| Compound | Case | Theory | Remark | Result |
|---|---|---|---|---|
| gaseous HfCp(OMe)2⁺ | singlet, cation of: (cyclopentadienyl)dimethoxohafnium | ωB97X-D3(BJ) | - | Hf Hirshfeld charge 0.98 e; Hirshfeld charge on the Cp ligand 0.21 e; partial charge on each coordinated methoxy group in the Hirshfeld scheme -0.10 e |
| gaseous HfCl2(NEt2)⁺ | singlet, rearranged, cation of: dichloro(diethylamido)hafnium | ωB97X-D3(BJ) | - | Hf Hirshfeld charge 0.84 e; per-atom Cl Hirshfeld charge -0.12 e |
| gaseous Hf(NMe2)(OMe)⁻ | doublet, anion of: (dimethylamido)(methoxo)hafnium | ωB97X-D3(BJ) | more diffuse functions might bind the anion more | Hf Hirshfeld charge -0.19 e; partial charge of the N(CH₃)₂ ligand by Hirshfeld partitioning -0.43 e; methoxy group Hirshfeld charge q(OMe) -0.37 e; Hirshfeld spin on Hf 0.98; spin population (Hirshfeld) on N(CH3)2 0.02; Hirshfeld α − β electron population of the CH3O fragment 0.00 |
| gaseous HfCp2F⁻ | singlet, anion of: bis(cyclopentadienyl)fluorohafnium | ωB97X-D3(BJ) | - | Hf Hirshfeld charge 0.30 e; q<sub>Hirshfeld</sub> per Cp ligand -0.47 e; F Hirshfeld charge -0.35 e |
| gaseous HfCp(OMe)3⁻ | doublet, anion of: (cyclopentadienyl)trimethoxohafnium | ωB97X-D3(BJ) | the ion is at best metastable | Hf Hirshfeld charge 0.53 e; Hirshfeld charge on the Cp ligand -0.40 e; minimum Hirshfeld fragment charge q(OMe) of one methoxo ligand -0.39 e; most positive Hirshfeld fragment charge of a methoxo (OCH₃) ligand -0.36 e; Hirshfeld spin on Hf 0.71; Hirshfeld spin on Cp 0.17 |
| gaseous Hf(CF3)Cl3⁻ | doublet, anion of: trichloro(trifluoromethyl)hafnium | ωB97X-D3(BJ) | - | Hf Hirshfeld charge 0.38 e; Hirshfeld partial charge of the trifluoromethyl (CF₃) ligand -0.45 e; per-atom Cl Hirshfeld charge -0.32 e; Hirshfeld spin on Hf 0.84; sum of Hirshfeld atomic spin populations over the trifluoromethyl ligand 0.06; Hirshfeld spin density on each chlorine atom 0.04 |
| gaseous HfBr(NMe2)2⁺ | singlet, cation of: bromobis(dimethylamido)hafnium | ωB97X-D3(BJ) | - | Hf Hirshfeld charge 0.93 e; Br Hirshfeld charge -0.10 e; least positive Hirshfeld partial charge on a dimethylamido (NMe2) ligand 0.07 e; maximum Hirshfeld charge among the dimethylamido ligands 0.10 e |
| gaseous HfCp(OMe)⁻ | doublet, anion of: (cyclopentadienyl)(methoxo)hafnium | ωB97X-D3(BJ) | - | Hf Hirshfeld charge -0.05 e; Hirshfeld charge on the Cp ligand -0.56 e; methoxy group Hirshfeld charge q(OMe) -0.39 e; Hirshfeld spin on Hf 0.79; Hirshfeld spin on Cp 0.22; Hirshfeld α − β electron population of the CH3O fragment -0.01 |
| gaseous Hf(NMe2)3(OMe)⁺ | doublet, cation of: tris(dimethylamido)(methoxo)hafnium | ωB97X-D3(BJ) | - | Hf Hirshfeld charge 0.79 e; least positive Hirshfeld partial charge on a dimethylamido (NMe2) ligand -0.04 e; maximum Hirshfeld charge among the dimethylamido ligands 0.40 e; methoxy group Hirshfeld charge q(OMe) -0.14 e; Hirshfeld spin on Hf -0.01; lowest integrated Hirshfeld spin density on a dimethylamido (NMe2) ligand 0.02 |
| gaseous HfHCl2 | name: dichlorohydridohafnium | ωB97X-D3(BJ) | - | Hf Hirshfeld charge 0.58 e; H Hirshfeld charge -0.18 e; per-atom Cl Hirshfeld charge -0.20 e; Hirshfeld spin on Hf 0.95; Hirshfeld spin on H 0.01; Hirshfeld spin density on each chlorine atom 0.02 |
| gaseous HfF(NMe2)3⁺ | doublet, cation of: tris(dimethylamido)fluorohafnium | ωB97X-D3(BJ) | - | Hf Hirshfeld charge 0.84 e; F Hirshfeld charge -0.27 e; least positive Hirshfeld partial charge on a dimethylamido (NMe2) ligand 0.01 e; maximum Hirshfeld charge among the dimethylamido ligands 0.42 e; Hirshfeld spin on Hf -0.03; Hirshfeld spin on F 0.00 |
| gaseous HfCp2H2⁺ | doublet, rearranged, cation of: bis(cyclopentadienyl)dihydridohafnium | ωB97X-D3(BJ) | - | Hf Hirshfeld charge 0.57 e; Hirshfeld spin on Hf 0.65 |
| gaseous Hf(OiPr)⁺ | singlet, cation of: isopropoxohafnium | ωB97X-D3(BJ) | - | Hf Hirshfeld charge 0.93 e; Hirshfeld charge of the isopropoxy group 0.07 e |
| gaseous Hf(OiPr)2 | name: diisopropoxohafnium | ωB97X-D3(BJ) | - | Hf Hirshfeld charge 0.38 e; Hirshfeld charge on each isopropoxo ligand -0.19 e |
| gaseous Hf(OMe)3 | name: trimethoxohafnium | ωB97X-D3(BJ) | - | Hf Hirshfeld charge 0.66 e; partial charge on each coordinated methoxy group in the Hirshfeld scheme -0.22 e; Hirshfeld spin on Hf 0.95; spin population on each methoxido ligand from Hirshfeld analysis 0.02 |
| gaseous HfCl2Br2⁻ | doublet, anion of: dibromodichlorohafnium | ωB97X-D3(BJ) | - | Hf Hirshfeld charge 0.31 e; per-atom Cl Hirshfeld charge -0.33 e; per-atom Br Hirshfeld charge -0.33 e; Hirshfeld spin on Hf 0.84; Hirshfeld spin density on each chlorine atom 0.04; Hirshfeld spin density on each bromine atom 0.04 |
| gaseous HfCl2(OH)⁺ | singlet, cation of: dichloro(hydroxo)hafnium | ωB97X-D3(BJ) | - | Hf Hirshfeld charge 1.17 e; per-atom Cl Hirshfeld charge -0.06 e; Hirshfeld charge of the hydroxo ligand -0.06 e |
| gaseous HfF4(thf) | name: tetrafluoro(tetrahydrofuran)hafnium | ωB97X-D3(BJ) | - | Hf Hirshfeld charge 0.88 e; per-atom F Hirshfeld charge -0.29 e; Hirshfeld charge on the tetrahydrofuran ligand 0.29 e |
| gaseous HfF4(CO)⁻ | doublet, anion of: carbonyltetrafluorohafnium | ωB97X-D3(BJ) | - | Hf Hirshfeld charge 0.67 e; Hirshfeld q<sub>min</sub>(F) -0.34 e; max. Hirshfeld charge on one F atom -0.33 e; Hirshfeld (stockholder) charge of bound CO -0.33 e; Hirshfeld spin on Hf 0.25; Hirshfeld spin density on each fluorine atom 0.01 |
| gaseous HfF4(py) | name: tetrafluoro(pyridine)hafnium | ωB97X-D3(BJ) | - | Hf Hirshfeld charge 0.88 e; per-atom F Hirshfeld charge -0.29 e; Hirshfeld charge on the pyridine ligand 0.28 e |
| gaseous HfCl(OMe)3 | name: chlorotrimethoxohafnium | ωB97X-D3(BJ) | - | Hf Hirshfeld charge 0.82 e; Cl Hirshfeld charge -0.26 e; partial charge on each coordinated methoxy group in the Hirshfeld scheme -0.19 e |
| gaseous Hf(O)H2⁺ | doublet, rearranged, cation of: dihydridooxohafnium | ωB97X-D3(BJ) | - | Hf Hirshfeld charge 1.15 e; O Hirshfeld charge -0.30 e; Hirshfeld q<sub>min</sub>(H) -0.11 e; max. Hirshfeld charge on one H atom 0.26 e; Hirshfeld spin on Hf 0.98; Hirshfeld spin on O 0.01 |
| gaseous HfCl4(NMe3) | name: tetrachloro(trimethylamine)hafnium | ωB97X-D3(BJ) | - | Hf Hirshfeld charge 0.59 e; Hirshfeld q<sub>min</sub>(Cl) -0.22 e; max. Hirshfeld charge on one Cl atom -0.20 e; Hirshfeld charge on the trimethylamine ligand 0.21 e |
| gaseous HfCpF3⁻ | doublet, anion of: (cyclopentadienyl)trifluorohafnium | ωB97X-D3(BJ) | the ion is at best metastable | Hf Hirshfeld charge 0.47 e; Hirshfeld charge on the Cp ligand -0.39 e; Hirshfeld q<sub>min</sub>(F) -0.37 e; max. Hirshfeld charge on one F atom -0.36 e; Hirshfeld spin on Hf 0.75; Hirshfeld spin on Cp 0.18 |
| gaseous HfCl2Br⁻ | singlet, anion of: bromodichlorohafnium | ωB97X-D3(BJ) | - | Hf Hirshfeld charge -0.04 e; per-atom Cl Hirshfeld charge -0.32 e; Br Hirshfeld charge -0.33 e |
| gaseous HfF4(OH2)⁺ | doublet, in loosely held pieces, cation of: aquatetrafluorohafnium | ωB97X-D3(BJ) | DFT may falsely share the charge between the ion's pieces | Hf Hirshfeld charge 1.19 e; Hirshfeld q<sub>min</sub>(F) -0.22 e; max. Hirshfeld charge on one F atom -0.14 e; Hirshfeld spin on Hf 0.00; Hirshfeld spin density on each fluorine atom 0.00 |
| gaseous HfFCl2⁺ | singlet, cation of: dichlorofluorohafnium | ωB97X-D3(BJ) | - | Hf Hirshfeld charge 1.23 e; F Hirshfeld charge -0.18 e; per-atom Cl Hirshfeld charge -0.02 e |
| gaseous HfCl2⁻ | doublet, anion of: hafnium dichloride | ωB97X-D3(BJ) | - | Hf Hirshfeld charge -0.25 e; per-atom Cl Hirshfeld charge -0.38 e; Hirshfeld spin on Hf 0.98; Hirshfeld spin density on each chlorine atom 0.01 |
| gaseous HfOI2 | name: diiodooxohafnium | ωB97X-D3(BJ) | - | Hf Hirshfeld charge 0.78 e; O Hirshfeld charge -0.47 e; per-atom I Hirshfeld charge -0.16 e |
| gaseous Hf(NMe2)2(OMe)⁺ | singlet, cation of: bis(dimethylamido)(methoxo)hafnium | ωB97X-D3(BJ) | - | Hf Hirshfeld charge 1.03 e; least positive Hirshfeld partial charge on a dimethylamido (NMe2) ligand 0.01 e; maximum Hirshfeld charge among the dimethylamido ligands 0.05 e; methoxy group Hirshfeld charge q(OMe) -0.10 e |
| gaseous HfEt⁺ | singlet, rearranged, cation of: ethylhafnium | ωB97X-D3(BJ) | - | Hf Hirshfeld charge 0.90 e |
| gaseous HfCpBr3⁺ | doublet, cation of: tribromo(cyclopentadienyl)hafnium | ωB97X-D3(BJ) | - | Hf Hirshfeld charge 0.53 e; Hirshfeld charge on the Cp ligand 0.59 e; Hirshfeld q<sub>min</sub>(Br) -0.07 e; max. Hirshfeld charge on one Br atom 0.02 e; Hirshfeld spin on Hf 0.03; Hirshfeld spin on Cp 0.70 |